Simulation summary

Formula & Space group & System & Theory & max. displacement of host atoms [Å] \\
\hline
1T-titanium disulfide & - & neutral Ti$_\text{i}$, under +1.5% of biaxial strain in the (0001) plane, 27-atom cell & PBE+D3(BJ) & 0.116 \\
Co2Al & P-3m1 & neutral Al vacancy, 36-atom cell & GGA-PBEsol & 0.131 \\
rock-salt lead selenide & #225 & neutral H$_\text{i}$, 32-atom cell & GGA-PBEsol & 0.304 \\
HfZr$_{3}$Ti$_{2}$N$_{6}$ & #8 & neutral N$_\text{i}$, 36-atom cell & GGA-PBEsol & 0.671 \\